First-principles data

amorphous phase of InGaZnO4 (3 K/ps quench), O atom (neighbours Zn at 2.03 Å (which has 4 O), In at 2.14 Å (5 O), In at 2.16 Å (5 O), In at 2.20 Å (6 O)), pristine, quenched model 2, 1 eV broadening, energies calibrated against the measured ZnO peak | LAK with a full core hole on r²SCAN geometries (remark: not checked against measurements; a learned potential made the glass) | O K-edge σ_abs at peak 1 of 3 1.02 Mb | σ_abs at O K-edge peak 2 of 3 0.74 Mb | oxygen K-edge X-ray absorption cross section at peak 3 of 3 0.36 Mb